DFT results

According to r2SCAN+rVV10, V2Ba2O7 (space group C2/m) has a formation energy of -3.01 eV atom⁻¹. According to GGA-PBEsol, InAg3Mg4 (space group P4/mmm) has a DOS within ~0.4 eV of EF of 0.281 states/eV per atom. At the optPBE-vdW level, an Al_Ga center (6-fold site) in Ga9Cu2Y3 (space group C2/m) (1/18 substitution) (remark: doubtful: it includes the strain energy of another functional's geometry) shows a ΔE_sub of -0.12 eV. According to HSE, a v_O^× center (site 3 of 3) in Ca3SiO5 (space group P63mc) (periodic cell with 36 atoms) has a calculated largest energy gap near the Fermi level of 3.497 eV and a calculated occupied-unoccupied gap of 3.497 eV. At the rev-vdW-DF2 level, a neutral Mo vacancy (site 4 of 4) in Mo4S7Te (space group Cm) (24-atom cell, from the pure elements) shows an E_form of 4.61 eV. According to PBEsol+DMFT, CuAu-I-type MnPt has a long-time d-shell moment in the paramagnet (maximum over sites) of 3.762 Bohr magnetons and a largest instantaneous d-shell magnetic moment of 3.892 Bohr magnetons. According to LDA, a v_Y^× center (site 1 of 3) in Al4InY5 (space group P4/mmm) (40-site supercell, all Δμ = 0 relative to the elemental phases) (remark: doubtful: it includes the strain energy of another functional's geometry) has an E_form of 2.36 eV. At the MACE-MPA-0+D3(BJ) (machine-learned potential) level, SrZnOTe (space group Cmc21) shows a formation energy of -1.67 eV atom⁻¹. At the r²SCAN level, Ni2Pt2Pd2Fe3 (space group Cm) shows a magnetization M of 1.38 μB/atom. According to GGA-PBEsol, a Cd_Te^× center (site 2 of 7) in HgCd6Te7 (space group R3m) (periodic cell with 42 atoms) (remark: doubtful) has a calculated largest energy gap near the Fermi level of 0.319 eV. According to r²SCAN, a Ca_Ba center in Cu6Ba2P3 (space group P-62m) (1/6 substitution) has a DOS within ~0.4 eV of EF of 0.203 states/eV per atom. At the SevenNet-0 (machine-learned potential) level, BiNd2Sb3O8I2 (space group I4mm) shows a bulk modulus K of 51 GPa.